| Formula | Symmetry | Theory | Alloy formation enthalpy from the C2 parent compounds Zn2Si2Bi3Sb and Zn2Si2Bi3P [meV per atom] |
|---|---|---|---|
| Zn4Si4Bi6SbP | P1, no. 1 | SG4 | 7.572 |